GW (G0W0@r2SCAN) predicts that InHgF3 (space group Pm-3m) has a calculated lowest direct bandgap of 5.239 eV.

HSE06 hybrid DFT predicts that CsAuC2 (space group P4/mmm) has a calculated energy gap of 2.88 eV.

r2SCAN meta-GGA predicts that Ga3BP4 (space group R3m) (uniaxial strain ∥ [0001]: +2%, transverse dimensions constant) (remark: doubtful) has a one-third of the trace of the high-frequency dielectric tensor of 9.685 and a long-wavelength refractive index n∞ averaged over polarisation directions of 3.112.

PBEsol on HSE06 bands+SOC predicts that AgAlO2 (space group P63/mmc) has a one-third of the trace of the electron mobility tensor at 300 K of 99.55 cm² V⁻¹ s⁻¹, a basal-plane electron mobility at 300 K of 59.38 cm² V⁻¹ s⁻¹ and a μe along c at 300 K of 179.9 cm² V⁻¹ s⁻¹.